Calculated properties

* Zn₅MgO₆ (P3̄m1, No. 164), Al replacing Zn (site 3 of 3), 20% Al doping: DFT (PBE) lattice constant a 2.989 Å, mean distance from the doped site to its 6 nearest neighbours 2.012 Å
* In₅PAs₄ (R3m, No. 160), (112̄0) facet, thickness t = 8.7 Å: DFT (PBE) electron affinity 4.11 eV
* Zn₃CdMg₂O₆ (Cm, No. 8): PBE+D3 (remark: doubtful: it includes the strain energy of another functional's geometry) formation energy -1.77 eV per atom
* Ge₃Sn (R3m, No. 160), (112̄0) facet, slab thickness 8.5 Å, H-passivated: DFT (PBE) ionization potential 4.53 eV
* 2H-WSSe, sheet, layer count 2: DFT-LDA cleavage energy 0.25 J/m²
* Zn₂ScTe₃H (P6̄m2, No. 187), (112̄0) facet, thickness t = 9.7 Å: AM05 calculated band gap 0.58 eV
* CdPbTe₂ (R3̄m, No. 166), (112̄0) facet, thickness t = 8.8 Å: WC ionization potential 4.67 eV
* TiNbC2 (P2/m): PET-OMAD-S (machine-learned potential) shear modulus (Hill average) 153.8 GPa, Young's modulus (Hill average) 383.6 GPa, highest zone-centre vibration of the computed cell 668.7 cm⁻¹, Poisson's ratio (Hill average) 0.247, longitudinal speed of sound in a polycrystal 8.364 km/s, transverse speed of sound in a polycrystal 4.851 km/s
* AlGa₅PN₅ (Cm, No. 8): DFT (PBE) volume 13.0 Å³ per atom
* Li₃PSe₄ (lithium tetraselenophosphate) (I4̄2m, No. 121): r2SCAN meta-GGA mean electronic relative permittivity 4.653, long-wavelength refractive index (mean over directions) 2.157
* MoNb₂Si₆ (C222, No. 21): DFT (PBEsol) volume 14.0 Å³ per atom
* HgZnCd₂Mg₂Te₆ (C2, No. 5): DFT-LDA hole mass (harmonic mean over directions) 0.195 m_e, shear modulus (Hill average) 15.23 GPa, Young's modulus (Hill average) 41.04 GPa, highest zone-centre vibration of the computed cell 272.0 cm⁻¹, energy of mixing from MgCdHgTe3 and MgCdZnTe3 in the Imm2 structure -1.970 meV/atom, Poisson's ratio (Hill average) 0.347
* rock-salt HfN (Fm-3m), neutral B interstitial, 32-atom cell: DFT (PBEsol) largest shift of a host atom 1.488 Å
* LiGaS₂ (lithium thiogallate) (R3m, No. 160), neutral Li-site vacancy, supercell of 28 atoms: DFT (PBE) net spin moment of the cell 1 μB, largest spin moment on one atom 0.140 μB
* ScGe₂SbSe₅ (P3m1, No. 156), sheet, number of layers: 1: r2SCAN meta-GGA calculated smallest direct gap 0.883 eV
* Ni₂CaAs₂ (I4/mmm, No. 139), (1 0 0) facet, thickness t = 4.1 Å: DFT (PBE) surface energy 0.76 J/m²
* SrSiO₃ (strontium metasilicate) (Pm3̄m, No. 221), Sb replacing Si, site fraction 1/8: DFT (PBEsol) substitution energy 5.60 eV
* WSeTe (R3m, No. 160), sheet, layer count 3: PBE+D3(BJ) (remark: doubtful) electron affinity 3.14 eV
* MnP-type platinum silicide, (1 0 0) facet, thickness t = 11.2 Å: optB86b-vdW calculated band gap 0.00 eV [observed: bulk PtSi (B31, Pnma): band gap = 0 eV (a metal, no gap)]
* GaIn₂P₃ (Imm2, No. 44), (0 1 0) facet, thickness t = 12.1 Å: rSCAN electron affinity 3.88 eV
* cubic double perovskite BiInCs₂Cl₆: PET-OMat-S (machine-learned potential) volume 37.9 Å³ per atom
* Ir2PtNiSi4 (Pm): DFT (PBE) density of states within about 0.4 eV of the Fermi level 0.250 states/eV per atom
* Ti₂NbHfSr₂Ba₂O₁₂ (P4̄m2, No. 115): MACE-MPA-0 (machine-learned potential) highest zone-centre vibration of the computed cell 793.4 cm⁻¹
* Sn₃HfSe₈ (P3̄m1, No. 164), sheet, layer count 3: HSE06@PBE electron affinity 5.59 eV